Al₂Cu₂O₅ (space group Pna2₁) / r2SCAN+U / computed band gap 1.75 eV